| Compound | Symmetry | System | Method | Remark | Result |
|---|---|---|---|---|---|
| OH-terminated amorphous TiO2 (4.1 OH nm⁻²) | - | reaction O-H* + MoCl5 → O-MoCl4* + HCl, 1.46 nm² supercell, gas pressure 10 Pa | transition-state theory on r2SCAN+rVV10 | this method missed its lab check on sticking probabilities; one patch of a glass that a learned potential made; with estimated vibrations | log10 of the back-reaction rate constant in s⁻¹ at 250 °C 4.1; log10 of the reaction probability per surface collision at 250 °C 0.0 |
| gas-phase dissociation HfCl3(NEtMe) → HfCl2(NEtMe) + Cl | - | - | ωB97M-V//ωB97X-D3(BJ) | not checked against measurements | BDE(0 K) 5.35 eV |
| clean RuAl(110) surface | - | C atom (bonded to 3 C and Ru; one of 2 alike) of intact adsorbed tricarbonyl(2,3-dimethylbutadiene)ruthenium, 1.00 nm⁻² coverage | r2SCAN ΔSCF on r2SCAN+rVV10 geometries | not checked against measurements; at best metastable, as a reacted form is lower; a charge-transfer final state, so the main line may lie higher | core-level C 1s binding-energy shift (relative to C bonded to 3 C and Ru in gaseous Ru(dmbd)(CO)3, after adding the adsorbate-free surface's work function) -1.67 eV; final-state (screening) part of the C 1s shift (relative to C bonded to 3 C and Ru in gaseous Ru(dmbd)(CO)3, after adding the adsorbate-free surface's work function) -1.97 eV |
| reaction Al(CH3CH(CH2)CH3)2(iPr-amd)* → Al(CH3CH(CH2)CH3)2* + iPr-amd* on Al/Ni-terminated NiAl(110) | - | iPr-amd: N,N'-diisopropylacetamidinate | rev-vdW-DF2 | this method puts whole depositions too far uphill | reaction energy for separately adsorbed reactants and products -0.31 eV |
| gaseous SbOBr2⁺ | - | rearranged, cation of: dibromooxoantimony | ωB97M-V//ωB97X-D3(BJ) | - | GS spin multiplicity 1 |
| OsLa3 | #62 | DFT-r2SCAN optimised structure, c0 < a0 < b0 | LAK + Boltzmann transport with a constant mean free path | not checked against measurements | Δρ⊥/ρ0 (orbital, averaged over three axes, Bλ = 100 T·nm) 7.1 %; Δρ⊥/ρ0 (orbital, averaged over three axes, Bλ = 1000 T·nm) 140 %; longitudinal orbital MR (three-axis average, field × mean free path = 100 T nm) 3.7 %; longitudinal orbital MR (three-axis average, field × mean free path = 1000 T nm) 43 % |
| Me-amd adlayer on Ni(111) | - | 0.85 nm² cell, Me-amd: N,N'-dimethylacetamidinate | optB88-vdW//rev-vdW-DF2 | not checked against measurements | average formation energy ΔE_form per adsorbed species at 1.2 adsorbates/nm², with gaseous CH4, NH3 and H2 as references 3.05 eV; average formation energy ΔE_form per adsorbed species at 2.4 adsorbates/nm², with gaseous CH4, NH3 and H2 as references 3.10 eV; average formation energy ΔE_form per adsorbed species at 3.5 adsorbates/nm², with gaseous CH4, NH3 and H2 as references 3.37 eV |
| single oxygen vacancy co-decorated with H and F near the amorphous Al2O3/amorphous InGaZnO4 heterointerface | - | z = 0.4 Å into amorphous Al2O3, with z = 0 at interface 2 | hybrid DFT (HSE06) | one site in one model; this method missed its lab check | isotropic hyperfine coupling constant A_iso of the 115In nucleus with the most spin density, charge state +1 6014.7 MHz |